Calculated properties

When the gas-phase protolysis SiH3N(CH3)2 + CH3OH → SiH2(N(CH3)2)(OCH3) + H2 is calculated with r2SCAN-D4//ωB97X-D3(BJ), the H(products) − H(reactants) at 298 K is -108.2 kJ/mol. We ran r2SCAN+rVV10//PBE0-D3(BJ) on the gas-phase reaction cyclo[C(CH3)CH2CH2CH2CH2CH] → cyclo[C(CH3)CH2CH2CH2CHCH] + H (remark: not checked against measurements) and found that its 298 K enthalpy of reaction is 319.5 kJ/mol. When the gas-phase reaction Ag(NEt2) → Ag(NHEt) + C2H4 is calculated with ωB97M(2)//PBE0-D3(BJ) (remark: not checked against measurements), the molar enthalpy of reaction, Δ_rH_m, at 298 K is 86.7 kJ/mol. When the protolysis reaction Zn(C2H5)2(g) + (CH3)2NNH2(g) → Zn(CH3N(CH3)NH)(C2H5)(g) + C2H6(g) is calculated with CCSD(T)//ωB97X-D3(BJ), the H(products) − H(reactants) at 298 K is -52.3 kJ/mol. We ran CCSD(T)//PBE0-D3(BJ) on the gas-phase reaction Zr(NMe2)4 + NH3 → Zr(NH2)(NMe2)3 + HNMe2 (remark: not checked against measurements) and found that its molar enthalpy of reaction, Δ_rH_m, at 298 K is 9.7 kJ/mol. When the gas-phase reaction CH2NH → CHNH + H is calculated with rev-vdW-DF2//PBE0-D3(BJ) (remark: not checked against measurements), the 298 K enthalpy of reaction is 390.7 kJ/mol. When GaF3 + Zn(C2H5)2 → Ga(C2H5)F2 + Zn(C2H5)F (gas-phase ligand exchange) is calculated with ωB97M-V//ωB97X-D3(BJ) (remark: not checked against measurements), the H(products) − H(reactants) at 298 K is -60.9 kJ/mol, the ΔG_rxn (100 °C, 1 bar) is -66.1 kJ/mol, the ΔG_rxn (200 °C, 1 bar) is -67.6 kJ/mol, the ΔG_rxn (300 °C, 1 bar) is -69.0 kJ/mol and the ΔG_rxn (400 °C, 1 bar) is -70.3 kJ/mol. When the gas-phase reaction CrCp2 + H2O → CrCp(OH) + CpH is calculated with r2SCAN-D4//PBE0-D3(BJ) (remark: not checked against measurements; a ground state's spin is unsure), the molar enthalpy of reaction, Δ_rH_m, at 298 K is 110.9 kJ/mol.